Calculated properties

formula  symmetry  case  functional  remark  substitution energy [eV]
InAuNi2  P4/mmm, no. 123  Cu-on-Au substitution, 1 in 8  r²SCAN+rVV10  -  0.28
NiHf2Si3  Fmmm, no. 69  Sn-on-Si substitution (site 1 of 2), 1 in 18  HSE06  -  2.25
Ca3SiO5  P6_3mc, no. 186  Al-on-Si substitution, 1 in 4  MACE-MPA-0+D3(BJ) (machine-learned potential)  -  1.49
layered hexagonal MoMgN2  -  Na-on-Mg substitution, 1 in 8  LDA  doubtful: it includes the strain energy of another functional's geometry  2.07
CoRuTaTi  Pmmm, no. 47  Mn-on-Ta substitution, 1 in 8  SevenNet-l3i5 (machine-learned potential)  -  -0.28
In3AlSb4  R3m  Te substituting for Sb (site 4 of 4), 1 in 16  TM  doubtful: it includes the strain energy of another functional's geometry  0.13
TiMoC  R3m  B substituting for C (site 2 of 2), 1 in 8  MACE-MPA-0 (machine-learned potential)  -  0.66
Co3Si  P6_3/mmc, no. 194  Ru-on-Si substitution, 1 in 6  HSE06  -  3.11
m-NbLaO4  -  Ca-on-La substitution, 1 in 4  PBEsol  -  3.95
In2YKCl6  R3, no. 146  Zr-on-Y substitution, 1 in 4  PBEsol  -  2.78
GeBi4Te7  P-3m1, no. 164  Nb-on-Bi substitution (site 2 of 2), 1 in 12  HSE06  doubtful: it includes the strain energy of another functional's geometry  0.15
A15 Mo3Ge  Pm-3n  Ni substituting for Ge, 1 in 8  HSE06  -  0.81